1. LiCu3AlSbO6 [P-6c2]: r2SCAN ΔE$_{f}$ -1.66 eV per atom
2. Ti$_{4}$NiCd$_{4}$ [I4/mmm, no. 139]: r2SCAN ΔE$_{f}$ -0.11 eV per atom
3. ordered Sr$_{0.25}$Ca$_{0.75}$Zr$_{4}$C$_{3}$N$_{2}$ [R-3m, no. 166]: r2SCAN ΔE$_{f}$ -1.27 eV per atom
4. Ca$_{6}$Mg$_{7}$Pt$_{16}$ [Fm-3m, no. 225]: r2SCAN ΔE$_{f}$ -0.81 eV per atom
5. FeAsO$_{3}$ [C2/m, no. 12]: r2SCAN+U ΔE$_{f}$ -1.46 eV per atom
6. ZnAl2O4 spinel [Fd-3m]: r2SCAN ΔE$_{f}$ -2.90 eV per atom; vs experiment: formation enthalpy -2071.1 kJ/mol, or -3.0665 eV/atom (cubic, 298 K)
7. BiPdTe [P3m1, no. 156]: vdW-DF-cx ΔE$_{f}$ -0.29 eV per atom
8. Li17Si12 [I-43m]: r2SCAN ΔE$_{f}$ -0.23 eV per atom